formula & space group & system & functional & remark & result \\
\hline
Mn4Co3Ni & I4/mmm & (100) surface, 10.0 Å film & r2SCAN meta-GGA & - & DOS within ~0.2 eV of E$_{F}$ 0.596 states/eV per atom; DOS spin polarization near E$_{F}$ 38.84 %; maximum site-projected spin moment 3.761 μB \\
LiNaH$_{2}$S$_{2}$ & C2, #5 & $\mathrm{I_{S}}$, on 1 of 8 sublattice sites & SOGGA & doubtful & net magnetic moment of the simulation cell (spin only) 0.333 μB \\